Ag2BrI (R3m); GGA-PBEsol; lattice constant a: 4.460 Å; lattice constant c: 21.73 Å; density: 5.621 g/cm³; mean distance to the nearest neighbour: 2.698 Å; shortest distance between two atoms: 2.667 Å